Simulation summary

| Compound | Space group | System | experimental value | Method | Remark | Result |
|---|---|---|---|---|---|---|
| Ti3S2Se4 | P3m1 | - | - | r2SCAN+D3(BJ) | without LO-TO splitting | top zone-centre optical mode 366 cm^-1 |
| TaMo5 | P-1 | - | - | EAM (force field) | - | highest zone-center phonon frequency of the computed cell 271.4 cm^-1 |
| RaCu2Cl6 | Immm | cell parameters taken from RaAg2Cl6 | - | r2SCAN | - | min. optical phonon freq. at Γ (imag. as negative) -59.90 cm^-1 |
| Mg2AsP7 | P1 | - | - | BEEF-vdW | - | formation energy per atom -0.32 eV atom⁻¹ |
| BaRu2AsP | I4mm | - | - | PBEsol | without LO-TO splitting | top zone-centre optical mode 372 cm^-1 |
| ScAlN2 | P4mm | - | - | r2SCAN | - | formation energy per atom -1.68 eV atom⁻¹ |
| NaCdP | P4/nmm | - | - | rSCAN | - | harmonic mean of the directional hole effective masses 0.201 m0 |
| Ca3SeTe2 | P-3m1 | - | - | PBEsol+D3(BJ) | - | theoretical direct band gap 2.428 eV |
| ScZn3InO6 | R3m | P = 8 GPa | - | r2SCAN | - | static k value 11.1 |
| K4GaBr5 | I4 | - | - | PBEsol | - | formation energy per atom -1.59 eV atom⁻¹ |
| InSb | - | - | band gap 0.18 eV (cubic, 300 K) | PBE0 | - | theoretical bandgap 0.91 eV |
| SiCl4 | I-42m | cell parameters taken from SiBr4 | - | HSE06+D3 | - | theoretical direct band gap 7.388 eV |